Calculated properties

Formula  Symmetry  Case  Functional  Computed band gap [eV]
orthorhombic AgLaO3  Ama2  -  r2SCAN0  3.65
CN2OSe2  P212121  at 1 GPa  HSE06+D3(BJ)  1.83